Sc4CoCu2Ga (No. 166), (10-10) biaxial strain, ε = +2.4% by DFT-PBEsol → DOS within ~0.2 eV of E_F 0.626 states/eV per atom, strain-induced change in total energy 9.818 meV per atom, mean biaxial stress (tension positive) 3.861 GPa
MnFeGe (No. 59) by DFT (LDA) → DOS within ~0.2 eV of E_F 0.716 states/eV per atom, DOS spin polarization near E_F -23.53 %, polycrystalline shear modulus in the Voigt-Reuss-Hill approximation 59.86 GPa, VRH-averaged elastic modulus E 160.4 GPa, largest single-site spin moment (m_max) 2.462 μ_B, magnetocrystalline anisotropy K per atom (K > 0 for an easy axis) -0.047 meV per atom
Pd5SnTe2 (No. 139), (001) biaxial strain, ε = +1% by rev-vdW-DF2 → DOS within ~0.2 eV of E_F 0.414 states/eV per atom, strain-induced change in total energy 1.557 meV per atom, mean biaxial stress (tension positive) 1.140 GPa
Sc2MnFeIr2Al2 (P-4m2) by rVV10 → DOS within ~0.2 eV of E_F 0.583 states/eV per atom, DOS spin polarization near E_F -48.18 %, polycrystalline shear modulus in the Voigt-Reuss-Hill approximation 76.10 GPa, VRH-averaged elastic modulus E 194.2 GPa, elastic constant C11 258.3 GPa, elastic constant C12 80.34 GPa
Y2W (No. 139), pressurized to 2 GPa by DFT-PBEsol → DOS within ~0.2 eV of E_F 1.414 states/eV per atom, average Fermi velocity 3.446 10⁵ m/s
ZrW2AlC4 (C2/m) by LAK → DOS within ~0.2 eV of E_F 0.286 states/eV per atom
Sr2CuMn3P4 (No. 115) by DFT-r2SCAN → DOS within ~0.2 eV of E_F 0.533 states/eV per atom, DOS spin polarization near E_F -67.05 %, largest single-site spin moment (m_max) 4.169 μ_B
Ta2Al3 (No. 63), pressurized to 15 GPa by DFT (LDA) → DOS within ~0.2 eV of E_F 0.544 states/eV per atom